Ta8GaP3 in P422 by r2SCAN → formation energy from the elements -0.58 eV/atom
Ca₂Ni₆SnC in R-3m by N12 (remark: doubtful: it includes the strain energy of another functional's geometry) → formation energy from the elements -0.22 eV/atom
LaScAl₂O₆ in Imm2 by MACE-MPA-0 (machine-learned potential) → formation energy from the elements -3.37 eV/atom
Hf₈Ru₃Pd in P4/mmm by HSE06 → formation energy from the elements -0.57 eV/atom
In₄Bi₃PS₄ in Cm by PET-OMAD-S (machine-learned potential) → formation energy from the elements -0.30 eV/atom
C₃₀H₁₆N₉ in P-1 by LDA (remark: doubtful: it includes the strain energy of another functional's geometry) → formation energy from the elements 0.18 eV/atom
lanthanum tantalate in Pbca by PBEsol → formation energy from the elements -3.28 eV/atom
Hf3TaBi2As2 in P3m1 by PET-OMAD-S (machine-learned potential) → formation energy from the elements -0.47 eV/atom
ZrCrIr6 in P4/mmm by PBEsol → formation energy from the elements -0.44 eV/atom
ordered Sn₀.₅Si₀.₅O₂ in F-43m by LDA (remark: doubtful: it includes the strain energy of another functional's geometry) → formation energy from the elements -2.26 eV/atom
RhCo7 in P-6m2 by SevenNet-l3i5 (machine-learned potential) → formation energy from the elements 0.01 eV/atom
NbFeIrNi in Pmmm by PBEsol → formation energy from the elements -0.35 eV/atom
Y8C2BiSb3 in Amm2 by r2SCAN → formation energy from the elements -0.97 eV/atom
CdZn₄SeTe₄ in Imm2 by LDA → formation energy from the elements -0.43 eV/atom
Mn6C2O in P42/mnm by r2SCAN+rVV10 → formation energy from the elements -0.37 eV/atom
As₄Se₅ in P2₁/m by r2SCAN+D3(BJ) → formation energy from the elements -0.10 eV/atom
PdNi₂In in I-4m2 by RPA@r2SCAN → formation energy from the elements -0.24 eV/atom
zinc polonide in F-43m by optB88-vdW → formation energy from the elements -0.26 eV/atom
Y₂Pt₄PbGa in P312 by SevenNet-l3i5 (machine-learned potential) → formation energy from the elements -0.93 eV/atom
RuZr₅N₅ in C2/m by PET-OMAD-S (machine-learned potential) → formation energy from the elements -1.35 eV/atom
Mn2B2Al MAB phase in Cmmm by r2SCAN (remark: doubtful: it includes the strain energy of another functional's geometry) → formation energy from the elements -0.34 eV/atom
BaOsFeO6 in P-31m by PBEsol → formation energy from the elements -1.55 eV/atom
Ca2Pd6B in Fm-3m by PBEsol → formation energy from the elements -0.67 eV/atom
PbHg₂SeTe₂ in P3m1 by LDA (remark: doubtful: it includes the strain energy of another functional's geometry) → formation energy from the elements -0.07 eV/atom